## C18H12N4 in P-1, #2, under 0.5 GPa
MVS results
remark: doubtful
hole mass (harmonic mean over directions): 0.831 m_e